Computed values

## ZnMgSi$_{2}$As$_{4}$(100) surface (I$\bar{4}$)
RPBE results
remark: on (100), next to Mg and Si
RPBE energy barrier for dissociative chemisorption of H$_{2}$(g): 0.662 eV
RPBE transition-state energy for H$_{2}$ dissociation: 0.66 eV

## ZrZnGa2 (P4/mmm), (111) surface
RPBE results
remark: on (111), next to Zr
RPBE energy barrier for dissociative chemisorption of H$_{2}$(g): 0.31 eV
RPBE activation energy for H$_{2}$* dissociation: 0.59 eV
RPBE transition-state energy for H$_{2}$ dissociation: 0.31 eV

## CdCu$_{2}$SiTeS$_{3}$(010) surface (Cm)
RPBE results
remark: on (010), next to Cu
RPBE energy barrier for dissociative chemisorption of H$_{2}$(g): 1.066 eV
RPBE transition-state energy for H$_{2}$ dissociation: 1.07 eV

## MnP-type NiSi(011) surface
RPBE results
remark: on (011), next to Ni
RPBE energy barrier for dissociative chemisorption of H$_{2}$(g): 0.768 eV
RPBE transition-state energy for H$_{2}$ dissociation: 0.77 eV

## Ir$_{2}$Ni(110) surface (Immm)
RPBE results
remark: on (110), nearest to Ir
RPBE energy barrier for dissociative chemisorption of H$_{2}$(g): 0.14 eV
RPBE transition-state energy for H$_{2}$ dissociation: 0.14 eV

## Al$_{2}$Zr$_{5}$C$_{3}$(0001) surface (R$\bar{3}$m)
RPBE results
remark: on the Zr side of (0001), nearest to Zr
RPBE energy barrier for dissociative chemisorption of H$_{2}$(g): 0.184 eV
RPBE transition-state energy for H$_{2}$ dissociation: 0.18 eV

## Al$_{8}$Cr$_{4}$Ho(100) surface (I4/mmm)
RPBE results
remark: on the Al side of (100), nearest to Cr
RPBE energy barrier for dissociative chemisorption of H$_{2}$(g): 0.106 eV